Computed values

We ran DFT (PBE) on Heusler MnNi$_{2}$Sb and found that its DOS within ~0.2 eV of E$_{F}$ is 0.577 states/eV per atom, its average Fermi velocity is 4.386 10⁵ m/s, its spin polarisation near the Fermi level is -9.78 % and its maximum site-projected spin moment is 3.477 Bohr magnetons.
When orthorhombic TiMoSi$_{4}$ (Amm2) is calculated with MS2, the DOS within ~0.2 eV of E$_{F}$ is 0.537 states/eV per atom.
We ran DFT (PBE) on Ni6PbSb (P4/mmm) and found that its DOS within ~0.2 eV of E$_{F}$ is 0.575 states/eV per atom.
We ran DFT (PBE) on orthorhombic Ru$_{3}$Ir (Imm2) (+0.8% (100) biaxial strain) and found that its DOS within ~0.2 eV of E$_{F}$ is 0.859 states/eV per atom, its average Fermi velocity is 5.662 10⁵ m/s, its strain energy per atom is 3.544 meV per atom and its mean biaxial stress (tension positive) is 5.316 GPa.
We ran DFT-LDA on WMoN2 (P-3m1) (+1% biaxial strain in the (0001) plane) and found that its DOS within ~0.2 eV of E$_{F}$ is 0.450 states/eV per atom and its average Fermi velocity is 7.135 10⁵ m/s.
When monoclinic Ti$_{2}$PdPtSi$_{4}$ (Pm) (lattice fixed to that of Ti$_{2}$PdNiSi$_{4}$) is calculated with WC (remark: doubtful), the DOS within ~0.2 eV of E$_{F}$ is 0.248 states/eV per atom.
We ran DFT (PBEsol) on Zr4WC5 (R-3m) (+2.4% uniaxial strain along [0001], other dimensions held) and found that its DOS within ~0.2 eV of E$_{F}$ is 0.234 states/eV per atom, its strain energy per atom is 9.904 meV per atom and its σ (uniaxial, tension positive) is 11.08 GPa.
We ran RPBE on tetragonal ordered Ta$_{0.5}$Nb$_{0.5}$Al$_{3}$ (P4/mmm) (under biaxial strain of +1% in the (001) plane, other dimensions fixed) and found that its DOS within ~0.2 eV of E$_{F}$ is 0.135 states/eV per atom.
We ran DFT (PBE) on Ga3Al2N2As3 (R3m) and found that its DOS within ~0.2 eV of E$_{F}$ is 0.087 states/eV per atom.
When hexagonal ordered W$_{0.5}$Mo$_{0.5}$C (P6$_{3}$/mmc) (-0.75% (0001) biaxial strain) is calculated with DFT-LDA, the DOS within ~0.2 eV of E$_{F}$ is 0.277 states/eV per atom.
When rhombohedral NiAuAgPb (R-3m) (under an applied pressure of 5 GPa) is calculated with WC, the DOS within ~0.2 eV of E$_{F}$ is 0.437 states/eV per atom.
We ran DFT-LDA on tetragonal cadmium monoantimonide (CdSb) (P4/mmm) and found that its DOS within ~0.2 eV of E$_{F}$ is 0.464 states/eV per atom.
We ran r2SCAN+D3(BJ) on NaEuGa6 (P4/mmm) (remark: doubtful) and found that its DOS within ~0.2 eV of E$_{F}$ is 0.460 states/eV per atom and its spin polarisation near the Fermi level is 21.67 %.
When MnP-type nickel monogermanide is calculated with WC, the DOS within ~0.2 eV of E$_{F}$ is 0.305 states/eV per atom.
We ran revPBE+D3(BJ) on Mg3Cu3As4 (P-43m) (+2% biaxial strain in the (001) plane) and found that its DOS within ~0.2 eV of E$_{F}$ is 0.513 states/eV per atom.
We ran DFT (PBE) on orthorhombic platinum monosilicide (PtSi) (Pnma) (lattice fixed to that of NiSi) and found that its DOS within ~0.2 eV of E$_{F}$ is 0.197 states/eV per atom.
We ran DFT (PBE) on orthorhombic Ta$_{2}$Mo$_{3}$Co$_{3}$ (Amm2) (under an applied pressure of 3 GPa) and found that its DOS within ~0.2 eV of E$_{F}$ is 1.245 states/eV per atom.
When CsCl-type PtAl is calculated with DFT (PBEsol), the DOS within ~0.2 eV of E$_{F}$ is 0.329 states/eV per atom and the average Fermi velocity is 10.15 10⁵ m/s.
When tetragonal CsSc$_{2}$P$_{2}$ (I4/mmm) is calculated with SCAN, the DOS within ~0.2 eV of E$_{F}$ is 0.604 states/eV per atom.
We ran DFT (PBEsol) on orthorhombic VOSe (Cmmm) and found that its DOS within ~0.2 eV of E$_{F}$ is 0.464 states/eV per atom, its spin polarisation near the Fermi level is 67.53 % and its maximum site-projected spin moment is 1.381 Bohr magnetons.
When GeC (I-4m2) is calculated with DFT (r2SCAN) (remark: doubtful), the DOS within ~0.2 eV of E$_{F}$ is 0.085 states/eV per atom.
We ran DFT (PBEsol) on tetragonal Nb$_{2}$AuCuSi$_{4}$ (P-4m2) (lattice fixed to that of Zr$_{2}$AuCuSi$_{4}$) and found that its DOS within ~0.2 eV of E$_{F}$ is 0.226 states/eV per atom.
When CoPd3Ge2Si2 (Pm) (at 9 GPa) is calculated with optB88-vdW, the DOS within ~0.2 eV of E$_{F}$ is 0.294 states/eV per atom.
We ran DFT-LDA on WAsI (P-6m2) (on the lattice of WPI) and found that its DOS within ~0.2 eV of E$_{F}$ is 0.633 states/eV per atom.
We ran DFT (PBE) on monoclinic NiAl$_{4}$ (C2/m) and found that its DOS within ~0.2 eV of E$_{F}$ is 0.376 states/eV per atom.
When orthorhombic AgCuAl$_{2}$ (Pmm2) (+3% axial strain in the [001] direction) is calculated with PBE+D4, the DOS within ~0.2 eV of E$_{F}$ is 0.255 states/eV per atom, the average Fermi velocity is 8.266 10⁵ m/s, the strain energy per atom is 3.484 meV per atom and the σ (uniaxial, tension positive) is 2.385 GPa.
When trigonal MoRhCo$_{2}$ (P3m1) is calculated with DFT (PBE), the DOS within ~0.2 eV of E$_{F}$ is 1.122 states/eV per atom, the average Fermi velocity is 3.113 10⁵ m/s, the spin polarisation near the Fermi level is -24.38 % and the maximum site-projected spin moment is 1.819 Bohr magnetons.
When rock-salt TiN (Fm-3m) (+0.75% biaxial strain in the (110) plane) is calculated with RPBE, the DOS within ~0.2 eV of E$_{F}$ is 0.432 states/eV per atom and the average Fermi velocity is 6.912 10⁵ m/s.
When Zr2Se3Te (Cm) is calculated with DFT-LDA, the DOS within ~0.2 eV of E$_{F}$ is 0.150 states/eV per atom.
We ran PBE+rVV10L on rhombohedral Zr$_{5}$Al$_{2}$C$_{3}$ (R-3m) (+3% axial strain in the [11-20] direction) and found that its DOS within ~0.2 eV of E$_{F}$ is 0.305 states/eV per atom.
When rhombohedral TiHfCN (R3m) is calculated with DFT (PBE), the DOS within ~0.2 eV of E$_{F}$ is 0.309 states/eV per atom and the average Fermi velocity is 6.380 10⁵ m/s.
When monoclinic PdTi$_{3}$Ge$_{2}$Si$_{2}$ (Pm) is calculated with DFT (PBEsol), the DOS within ~0.2 eV of E$_{F}$ is 0.656 states/eV per atom.